| Crystal | Symmetry | Method | Remark | Energy of mixing from Cr3B4 and W3B4 in the Immm structure [meV/atom] |
|---|---|---|---|---|
| CrW$_5$B$_8$ | C2, #5 | r2SCAN | doubtful | -15.26 |